Crystal & Symmetry & Functional & Remark & Result \\
\hline
rhombohedral C2 Mg1 Mn1 O6 & #148 & PET-OMat-S (machine-learned potential) & - & modulus of rigidity (Hill average) 52.44 GPa; Young's modulus (Voigt–Reuss–Hill average) 133.5 GPa; elastic tensor component C11 211.9 GPa; elastic tensor component C12 70.09 GPa; elastic tensor component C13 57.42 GPa; elastic tensor component C33 122.1 GPa \\
cubic O6 Pb1 Sn1 Sr2 & #225 & MACE-MPA-0 (machine-learned potential) & - & modulus of rigidity (Hill average) 39.15 GPa; Young's modulus (Voigt–Reuss–Hill average) 106.7 GPa; elastic tensor component C11 250.9 GPa; elastic tensor component C12 68.37 GPa; elastic tensor component C44 20.38 GPa; isotropic Poisson ratio (VRH) 0.362 \\
rhombohedral Mg1 S5 Zn4 & #160 & PET-OMat-S (machine-learned potential) & - & modulus of rigidity (Hill average) 29.40 GPa; Young's modulus (Voigt–Reuss–Hill average) 76.83 GPa; isotropic Poisson ratio (VRH) 0.307; polycrystalline longitudinal sound velocity 5.437 km/s; vt (polycrystal) 2.871 km/s; Debye temperature from elastic constants 347.6 K \\
tetragonal Al4 Au4 Ba1 Hf1 & #99 & PET-OMat-S (machine-learned potential) & - & modulus of rigidity (Hill average) 20.99 GPa; Young's modulus (Voigt–Reuss–Hill average) 57.97 GPa; elastic tensor component C11 117.4 GPa; elastic tensor component C12 56.29 GPa; elastic tensor component C13 71.40 GPa; elastic tensor component C33 97.15 GPa \\
Sn2Si2CGe3 & Amm2 & PET-OMat-S (machine-learned potential) & - & modulus of rigidity (Hill average) 27.60 GPa; Young's modulus (Voigt–Reuss–Hill average) 72.28 GPa \\
cubic WO3 & - & GGA-PBE & - & modulus of rigidity (Hill average) 125.9 GPa; Young's modulus (Voigt–Reuss–Hill average) 319.8 GPa; relative total energy (P4/nmm phase taken as zero) 23.42 meV/atom; isotropic Poisson ratio (VRH) 0.270; polycrystalline longitudinal sound velocity 7.654 km/s \\
monoclinic Al5 Ga1 P5 Sb1 & #8 & PET-OMat-S (machine-learned potential) & - & modulus of rigidity (Hill average) 41.23 GPa; Young's modulus (Voigt–Reuss–Hill average) 104.1 GPa \\
orthorhombic K1 La1 O6 Ti2 & #38 & SevenNet-l3i5+D3(BJ) (machine-learned potential) & doubtful: the cell is unstable against strain in DFT & modulus of rigidity (Hill average) 84.58 GPa; Young's modulus (Voigt–Reuss–Hill average) 214.7 GPa; isotropic Poisson ratio (VRH) 0.269; polycrystalline longitudinal sound velocity 7.229 km/s; vt (polycrystal) 4.063 km/s; Debye temperature from elastic constants 588.2 K \\